Within dielectric-dependent r²SCAN hybrid on r²SCAN geometries, Ni_i at the 90° Shockley partial in Si (elemental silicon) (Fd-3m) (Burgers vector 1/6⟨112⟩, line along ⟨110⟩, glide plane (111), core structure: glide set, with the double-period reconstruction, one defect per 15.4 Å of line) (remark: the same calculation in r2SCAN missed its lab check) is found to have a defect–dislocation binding energy for q = 0, positive for attraction of 0.63 eV.